Computed values

InGeTe3 (P-31m) | HSE06+D3(BJ) | computed widest band gap in the vicinity of the Fermi level 1.107 eV | computed highest occupied to lowest unoccupied eigenvalue gap 1.107 eV
Rh3Zn2Al(010) surface (Cmmm), film thickness 18.9 Å | EV93 | electronic DOS in a window of about ±0.2 eV centered on the Fermi energy 0.404 states/eV per atom
Ti2TaRu6Al3 (P-3m1), neutral Al vacancy defect (site 2 of 2), 36-atom simulation cell | r²SCAN-L | electronic DOS in a window of about ±0.4 eV centered on the Fermi energy 0.744 states/eV per atom
Sn4Si4CGe7 (Cm) | AM05 (remark: doubtful: it includes the strain energy of another functional's geometry) | ΔH_f 0.20 eV/atom
Ag3PSe4 (P-43n) | DD-RSH-CAM | computed widest band gap in the vicinity of the Fermi level 1.185 eV | computed highest occupied to lowest unoccupied eigenvalue gap 1.185 eV
HfTa2C2(010) surface (Immm), film thickness 6.5 Å | r²SCAN+D3(BJ)+SOC | electronic DOS in a window of about ±0.2 eV centered on the Fermi energy 0.396 states/eV per atom
BaPt2Cu3 (P6/mmm) | PET-OMAD-S (machine-learned potential) | atomic volume 17.4 Å^3/atom
Mg5Zn (P4/mmm), (110) surface, 4.5 Å film | HSE06 (remark: doubtful: it includes the strain energy of another functional's geometry) | E_surf 0.74 J m-2
Ti3Nb2Al2 (R-3m) | HSE06 | electronic DOS in a window of about ±0.2 eV centered on the Fermi energy 0.870 states/eV per atom
CaRuCuSi2, slab cut parallel to the (100) plane, ca. 8 Å thick, outermost calcium exchanged for magnesium | PBEsol | mean nearest-neighbor separation 2.438 Å | vertical height h between the lowest and highest atoms 6.101 Å | distance from a substituent to the closest unsubstituted atom of the slab 2.843 Å
Ti4GeSb7 (Pm), neutral Ti vacancy defect (site 3 of 4), 24-atom simulation cell | r2SCAN | mean outward NN displacement Δr around the defect 0.002 Å | max. displacement of host atoms 0.168 Å
MgPd2Sb(110) surface (Fm-3m), film thickness 6.8 Å | PBEsol | electronic DOS in a window of about ±0.2 eV centered on the Fermi energy 0.542 states/eV per atom
Y6As2Sb3Bi (P-1), Se substituting for Sb (site 2 of 2), 1 in 12 | r2SCAN | electronic DOS in a window of about ±0.4 eV centered on the Fermi energy 0.130 states/eV per atom
Pd3TeS2 (R32) | PET-OMAD-S (machine-learned potential) (remark: doubtful: the cell and its end members may not have kept one structure) | alloy formation enthalpy from the P63/mmc parent compounds PdTe and PdS 49.74 meV per atom
Mo3Rh5 (Amm2), neutral Rh vacancy defect (site 1 of 3), supercell of 32 atoms, under molybdenum-rich conditions | OFR2 (remark: doubtful: it includes the strain energy of another functional's geometry) | formation enthalpy 2.38 eV
NbWAlC (P-3m1) | r2SCAN | lattice parameter along the a axis 3.058 Å | lattice parameter c 13.68 Å
Cu2CdSiSe4 (I-42m), Sb substitutional on Se, substitution level 1/16 | HSE06 | computed widest band gap in the vicinity of the Fermi level 0.774 eV | computed highest occupied to lowest unoccupied eigenvalue gap 0.000 eV
Ga7AlP2Sb6 (Cm), Ge substituting for Ga (site 4 of 7), 1 in 21 | r2SCAN | lattice parameter along the a axis 7.352 Å | lattice constant b 4.244 Å | lattice parameter c 27.59 Å | doped-site bond distance d_avg, averaged over the 4 nearest neighbours 2.558 Å | relative change in mean atomic volume 0.376 %
CaRh2B2 (Fddd), neutral B vacancy, 30-atom cell, from the pure elements | PET-OMAD-S (machine-learned potential) | formation enthalpy 1.56 eV
TiPt3 (I4/mmm), (100) surface, 3.9 Å film | PBEsol | E_surf 2.50 J m-2
CdZnO2(100) surface (Pna21), film thickness 8.8 Å | HSE06 | computed E_g (direct) 1.878 eV
AuCu4MgZn3 (Fmm2) | PBEsol | electronic DOS in a window of about ±0.4 eV centered on the Fermi energy 0.281 states/eV per atom | alloy formation enthalpy from the I4/mmm parent compounds AuCu4Zn4 and AuCu4Mg4 -9.669 meV per atom
Ag2Cr3TaS8 (R-3m) | r2SCAN | highest spin moment of any atom 2.920 μ_B
Zn3Sn2O7 (Cmc21), neutral H interstitial, 48-atom cell, from the pure elements | r²SCAN+D3(BJ)-ATM | formation enthalpy 0.87 eV